According to PET-OMat-S (machine-learned potential), CsCl-type CuPd has a B_0 of 151 GPa.